{"compound": "NbMoSi2C4", "space_group": "P3m1", "system": "at 4 GPa", "method": "hybrid DFT (HSE06)", "mean density of states in a window of roughly ±0.2 eV centred on E_F [states/eV per atom]": 0.318}
{"compound": "RbCdBiI6", "space_group": "P312", "system": "at 3 GPa", "method": "DFT (r2SCAN)", "remark": "without LO-TO splitting", "top zone-centre optical mode [cm-1]": 142}
{"compound": "Co6MoTa", "space_group": "P-6m2, #187", "system": "lattice fixed to that of TaMoRh6", "method": "PBEsol+SOC", "remark": "doubtful", "computed band-gap energy [eV]": 0.0}
{"compound": "InCsCl3", "space_group": "Fm-3m, #225", "method": "DFT (PBEsol)", "V/N [Å³/atom]": 32}
{"compound": "SnMg4GeO8", "space_group": "P3m1, #156", "method": "rigid-ion Morse (force field)", "softest optical mode frequency at q = 0 (negative if unstable) [cm-1]": -98.84}
{"compound": "CdZn2LaMg", "space_group": "I-4m2, #119", "method": "DFT (PBEsol)", "V/N [Å³/atom]": 22}
{"compound": "PtNb5", "space_group": "Cmmm, #65", "method": "DFT (r2SCAN)", "remark": "without LO-TO splitting", "top zone-centre optical mode [cm-1]": 241}
{"compound": "Rb3KH4Po4", "space_group": "Imm2, #44", "method": "GAM", "heat of formation [eV/atom]": -0.4}
{"compound": "CrCuTe4", "space_group": "P2/m", "system": "+3% biaxial strain in the (100) plane", "method": "DFT (PBEsol)", "mean density of states in a window of roughly ±0.2 eV centred on E_F [states/eV per atom]": 0.406, "DOS spin polarization near E_F [%]": -32.02, "largest single-site spin moment (m_max) [Bohr magnetons]": 2.767, "strain energy [meV atom⁻¹]": 11.38, "⟨σ_∥⟩ (tension positive) [GPa]": 2.359}
{"compound": "NbCuO3", "space_group": "C2/m, #12", "system": "(001) in-plane biaxial strain of +1.6%", "method": "DFT (PBEsol)", "remark": "without LO-TO splitting", "top zone-centre optical mode [cm-1]": 885}
{"compound": "Pb2CdS2Se", "space_group": "P-3m1", "system": "at 3 GPa", "method": "DFT (LDA)", "V/N [Å³/atom]": 23}
{"compound": "AlVO3", "space_group": "R-3, #148", "method": "PBEsol+SOC", "computed band-gap energy [eV]": 0.0}
{"compound": "Pd5Hf", "space_group": "Cmmm, #65", "system": "lattice fixed to that of TiPd5", "method": "DFT (PBEsol)", "softest optical mode frequency at q = 0 (negative if unstable) [cm-1]": 126.8}
{"compound": "RuSi2", "space_group": "I4/mcm, #140", "method": "DFT (r2SCAN)", "V/N [Å³/atom]": 14}
{"compound": "ZnCd2BeS4", "space_group": "R3m, #160", "method": "HISS+SOC", "computed band-gap energy [eV]": 3.0}
{"compound": "SrOBr", "space_group": "C2/m, #12", "method": "HSE06+D3", "computed band-gap energy [eV]": 5.1}